1. CrCu2Pd in P4/mmm: r2SCAN+rVV10 density of states within about 0.2 eV of the Fermi level 0.456 states/eV per atom, mean Fermi velocity 4.434 10⁵ m/s, spin polarisation near the Fermi level 63.02 %, largest spin moment on one atom 3.602 μB
2. Cu2P in Fm-3m: LDA density of states within about 0.2 eV of the Fermi level 0.367 states/eV per atom, mean Fermi velocity 8.190 10⁵ m/s
3. Ti3Co2Cu in P4/mmm: LDA density of states within about 0.2 eV of the Fermi level 1.253 states/eV per atom, largest spin moment on one atom 0.000 μB
4. TaSiC2 in R3m: SCAN+rVV10 density of states within about 0.2 eV of the Fermi level 0.362 states/eV per atom, mean Fermi velocity 3.795 10⁵ m/s
5. VGeSb in I4mm, cell parameters taken from VGeAs: HSE06 density of states within about 0.2 eV of the Fermi level 0.126 states/eV per atom
6. BaLaIr in P3m1: vdW-DF-C09 (remark: doubtful: it relaxed to a cell whose proportions differ from the given one's by over 8%) density of states within about 0.2 eV of the Fermi level 0.403 states/eV per atom, mean Fermi velocity 3.937 10⁵ m/s
7. Cu2PS4 in I-42m: r2SCAN+D3(BJ)-ATM density of states within about 0.2 eV of the Fermi level 0.901 states/eV per atom
8. LuAg2 in I4/mmm: optB88-vdW density of states within about 0.2 eV of the Fermi level 0.363 states/eV per atom, mean Fermi velocity 6.561 10⁵ m/s
9. TaSe2 (tantalum(IV) selenide) in R-3m, -0.75% strain applied along the [11-20] axis: rev-vdW-DF2 density of states within about 0.2 eV of the Fermi level 0.555 states/eV per atom, mean Fermi velocity 4.875 10⁵ m/s
10. Ta2CrIr in P4/mmm: r2SCAN density of states within about 0.2 eV of the Fermi level 0.656 states/eV per atom, mean Fermi velocity 3.950 10⁵ m/s
11. ScTa2Zn6 in P6/mmm: AM05 density of states within about 0.2 eV of the Fermi level 0.592 states/eV per atom
12. Y3CoAl3Si2 in P-62m: r2SCAN density of states within about 0.2 eV of the Fermi level 0.264 states/eV per atom